Computed values

Within PBEsol on r2SCAN geometries, a recoil event initiated on the nitrogen sublattice of disilicon dinitride oxide (sinoite structure, axes c < b < a, bonded to 3 Si, 200-atom cell at 0 K, kicked about 3° off [-100], 76° from pointing at a bonded neighbour, on a line that passes 0.2 Å from the N atom 3.9 Å ahead, one trajectory after a recoil of 18.8 eV) (remark: not checked against measurements) is found to have a max. PE over trajectory frames (perfect lattice taken as zero) of 15.32 eV.

Within RPBE on r2SCAN geometries, a recoil event initiated on the arsenic sublattice of aluminium arsenide in F-43m (bonded to 4 Al, 144-atom cell at 0 K, kicked about 3° off [110], 33° from pointing at a bonded neighbour, on a line that passes 0.2 Å from the As atom 4.0 Å ahead, one trajectory after a recoil of 32.6 eV) (remark: not checked against measurements) is found to have a max. PE over trajectory frames (perfect lattice taken as zero) of 22.34 eV.

A recoil event initiated on the gallium sublattice of gallium(III) antimonide in F-43m (bonded to 4 Sb, 144-atom cell at 0 K, kicked about 3° off [111], 3° from pointing at a bonded neighbour, on a line that passes 0.1 Å from the Sb atom 2.6 Å ahead, one trajectory after a recoil of 14.3 eV) was studied in HSE06 on r2SCAN geometries (remark: not checked against measurements; the pseudopotentials are a few % off in the closest collision), where its max. PE over trajectory frames (perfect lattice taken as zero) equals 13.26 eV.

Within HSE06 on r2SCAN geometries, a recoil event initiated on the tellurium sublattice of diantimony tritelluride (tetradymite structure, bonded to 3 Sb, 140-atom cell at 0 K, at r2SCAN+rVV10's lattice, kicked about 3° off [10-10], 64° from pointing at a bonded neighbour, on a line that passes 1.8 Å from the Sb atom 4.9 Å ahead, one trajectory after a recoil of 8.29 eV) (remark: not checked against measurements) is found to have a max. PE over trajectory frames (perfect lattice taken as zero) of 5.75 eV.

Within HSE06 on r2SCAN geometries, a recoil event initiated on the boron sublattice of boron nitride in F-43m (bonded to 4 N, 184-atom cell at 0 K, kicked along [-1 1 0.2], 43° from pointing at a bonded neighbour, on a line that passes 0.3 Å from the B atom 2.5 Å ahead, one trajectory after a recoil of 117 eV) (remark: not checked against measurements) is found to have a max. PE over trajectory frames (perfect lattice taken as zero) of 86.85 eV.

A recoil event initiated on the tungsten sublattice of tungsten(IV) sulfide (2H polytype, bonded to 6 S, 150-atom cell at 0 K, at r2SCAN+rVV10's lattice, kicked about 3° off the line of one of its bonds, away from that neighbour, 42° from pointing at a bonded neighbour, 47° from the c axis, on a line that passes 1.3 Å from the S atom 3.8 Å ahead, one trajectory after a recoil of 20.6 eV) was studied in RPBE on r2SCAN geometries (remark: not checked against measurements), where its max. PE over trajectory frames (perfect lattice taken as zero) equals 15.40 eV.

Within PBEsol on r2SCAN geometries, a recoil event initiated on the indium sublattice of InGaAs2 (CuAu-ordered zinc blende structure, bonded to 4 As, 144-atom cell at 0 K, kicked about 3° off [-1-1-1], 67° from pointing at a bonded neighbour, on a line that passes 2.1 Å from the As atom 4.3 Å ahead, one trajectory after a recoil of 9.09 eV) (remark: not checked against measurements; may be off, as a trajectory didn't conserve energy well) is found to have a max. PE over trajectory frames (perfect lattice taken as zero) of 6.36 eV.

Within r2SCAN molecular dynamics, a recoil event initiated on the antimony sublattice of aluminium antimonide in F-43m (bonded to 4 Al, 144-atom cell at 0 K, kicked along [-0.2 -1 -0.57], 29° from pointing at a bonded neighbour, on a line that passes 1.3 Å from the Al atom 2.3 Å ahead, one trajectory after a recoil of 17.2 eV) is found to have an E_pot(t = 859.94 fs) − E_pot(perfect crystal) of 8.76 eV and an E_pot(t = 1293.34 fs) − E_pot(perfect crystal) of 7.48 eV.

A recoil event initiated on the selenium sublattice of tungsten(IV) selenide (2H polytype, bonded to 3 W, 150-atom cell at 0 K, at r2SCAN+rVV10's lattice, kicked along [-0.11 -0.89 1 -0.55], 104° from pointing at a bonded neighbour, on a line that passes 1.2 Å from the Se atom 4.9 Å ahead, one trajectory after a recoil of 11.9 eV) was studied in r2SCAN molecular dynamics (remark: may be off, as a trajectory didn't conserve energy well), where its E_pot(t = 60.92 fs) − E_pot(perfect crystal) equals 8.54 eV, its E_pot(t = 95.43 fs) − E_pot(perfect crystal) equals 9.84 eV, its E_pot(t = 139.47 fs) − E_pot(perfect crystal) equals 9.50 eV, its E_pot(t = 206.97 fs) − E_pot(perfect crystal) equals 9.18 eV, its E_pot(t = 311.97 fs) − E_pot(perfect crystal) equals 9.21 eV and its E_pot(t = 461.97 fs) − E_pot(perfect crystal) equals 8.95 eV.

Within PBEsol on r2SCAN geometries, a recoil event initiated on the fluorine sublattice of aluminium trifluoride (α-AlF3 structure, bonded to 2 Al, 176-atom cell at 0 K, kicked along [0.86 0.14 -1 0.32], 29° from pointing at a bonded neighbour, on a line that passes 0.9 Å from the Al atom 1.6 Å ahead, one trajectory after a recoil of 29.7 eV) (remark: not checked against measurements) is found to have a max. PE over trajectory frames (perfect lattice taken as zero) of 18.44 eV.

Within PBEsol on r2SCAN geometries, a recoil event initiated on the phosphorus sublattice of gallium monophosphide in F-43m (bonded to 4 Ga, 144-atom cell at 0 K, kicked along [0.32 -0.48 1], 26° from pointing at a bonded neighbour, on a line that passes 1.0 Å from the Ga atom 2.1 Å ahead, one trajectory after a recoil of 39.1 eV) (remark: not checked against measurements; may be off, as a trajectory didn't conserve energy well) is found to have a max. PE over trajectory frames (perfect lattice taken as zero) of 24.51 eV.